First-principles data

Q: What does BEEF-vdW give for the (010) surface of La3PAs2 in Immm (12.1 Å film) (remark: doubtful: it includes the strain energy of another functional's geometry)?
A: The surface formation energy is 0.6 J/m².